Simulation summary

| Crystal | Symmetry | Case | Method | Remark | Result |
|---|---|---|---|---|---|
| Ag2 Ge1 Si1 Te4 | Fmm2, #42 | In on the Ge site (InGe), site fraction 1/4 | hybrid DFT (HSE06) | - | theoretical gap between filled and empty levels 0.000 eV |
| H4 Ti2 Zr1 | Fd-3m, #227 | - | DFT (r2SCAN) | - | theoretical gap between filled and empty levels 0.000 eV |
| Mo2 Re1 Te8 V1 | Imm2, #44 | neutral Te-site vacancy (v_Te) (site 4 of 4), 24-atom supercell | SCAN+rVV10 | doubtful: the moment doesn't fit the electron count, so bands are partly filled on this k-mesh | theoretical gap between filled and empty levels 0.000 eV |
| Al3 Ga1 N3 P1 | Cm, #8 | - | DFT (LDA) | - | theoretical gap between filled and empty levels 0.153 eV |
| Cr4 Mg1 Mn1 Se8 | I-4m2, #119 | Ti on the Cr site (TiCr), site fraction 1/8 | hybrid DFT (HSE06) | - | theoretical gap between filled and empty levels 1.259 eV; net spin moment of the cell 32 μB; largest spin moment on one atom 4.513 μB |
| antifluorite lithia | - | Bi on the Li site (BiLi), site fraction 1/32 | DFT (r2SCAN) | - | theoretical gap between filled and empty levels 1.731 eV |
| alpha-PbO | P4/nmm | Ru substituting for Pb, 1 in 16 | r2SCAN+rVV10 | - | theoretical gap between filled and empty levels 0.044 eV |
| Bi3 Fe3 O12 Pb1 Ti1 | P1, #1 | neutral O-site vacancy (VO) (site 10 of 12), 40-atom supercell | hybrid DFT (HSE06) | not the ground state | theoretical gap between filled and empty levels 0.269 eV; net spin moment of the cell 28 μB; largest spin moment on one atom 3.986 μB |
| Zn8Se3Te5 | Cm | Bi substituting for Te (site 5 of 5), 20% Bi | hybrid DFT (HSE06) | - | theoretical gap between filled and empty levels 0.000 eV |
| Hg1 Mg3 S4 | Pmn21, #31 | P on the S site (PS) (site 1 of 3), site fraction 1/16 | r2SCAN0 | - | theoretical gap between filled and empty levels 2.429 eV; net spin moment of the cell 1 μB; largest spin moment on one atom 0.468 μB |
| Ga2Te5 (digallium pentatelluride) | I4/m, #87 | Ta on the Te site (TaTe) (3-fold site), site fraction 1/20 | optB88-vdW | doubtful: the moment doesn't fit the electron count, so bands are partly filled on this k-mesh | theoretical gap between filled and empty levels 0.000 eV |
| Ge9 Sn7 | P3m1, #156 | neutral Ge-site vacancy (VGe) (site 3 of 9), 48-atom supercell | DFT (LDA) | - | theoretical gap between filled and empty levels 0.000 eV |
| In5Ga2AsSb6 | Cm | Sn substituting for Sb (site 4 of 6), 16.7% Sn | hybrid DFT (HSE06) | - | theoretical gap between filled and empty levels 0.000 eV |
| Cd1 Hg4 Mg2 Te7 | Cm, #8 | neutral Hg-site vacancy (VHg) (site 1 of 4), 42-atom supercell | MGGAC | - | theoretical gap between filled and empty levels 0.000 eV |
| Al3 N8 Sc5 | P4mm, #99 | neutral Sc-site vacancy (VSc) (site 1 of 4), 32-atom supercell | RS-DDH | - | theoretical gap between filled and empty levels 0.000 eV |
| spinel GeCu2O4 | I41/amd | Ru substituting for Cu, 1 in 8 | DFT (PBEsol) | doubtful: it relaxed to a cell whose proportions differ from the given one's by over 8% | theoretical gap between filled and empty levels 0.000 eV |